## ScMn4Al8 in I4/mmm
GGA-PBE results
energy of formation: -0.34 eV per atom

## ordered Sn0.5Si0.5CO4 in Immm
MACE-MPA-0 (machine-learned potential) results
remark: doubtful: it relaxed to a cell whose proportions differ from the given one's by over 8%
energy of formation: -1.14 eV per atom

## PtAgRh3 in R3m
LDA results
energy of formation: 0.10 eV per atom

## ordered W0.75Mo0.25 in P2/m
GGA-PBEsol results
energy of formation: 0.00 eV per atom

## HgMnSeTe in P3m1
LDA results
energy of formation: 0.08 eV per atom

## TaTi3Si4 in Pmmm
SCAN results
remark: doubtful: it includes the strain energy of another functional's geometry
energy of formation: -0.45 eV per atom

## ordered GaP0.5Sb0.5 in R3m
PET-MAD-S 1.6 (machine-learned potential) results
energy of formation: -0.29 eV per atom

## Ni6AlSn2 in P-62m
LDA results
energy of formation: -0.23 eV per atom

## SnGeSi2O8 in Pmmm
GGA-PBEsol results
energy of formation: -2.14 eV per atom

## Al3GaO6 in R-3, R-3 order with 50% unlike pairs
GGA-PBEsol results
energy of formation: -2.84 eV per atom

## In3Al3As2Sb4 in Cm
GGA-PBE results
energy of formation: -0.15 eV per atom

## Sr2FeTeO6 in Fm-3m
GGA-PBE results
remark: doubtful: it includes the strain energy of another functional's geometry
energy of formation: -1.79 eV per atom

## D019 Ti3Sn
GGA-PBEsol results
energy of formation: -0.35 eV per atom

## W3Mo2N5 in Amm2
PET-OMat-S (machine-learned potential) results
energy of formation: -0.29 eV per atom

## V2Se5 in I4/mmm
LAK results
remark: doubtful: it includes the strain energy of another functional's geometry
energy of formation: -0.12 eV per atom

## Sc3Ga2N5 in Immm
GGA-PBEsol results
energy of formation: -1.28 eV per atom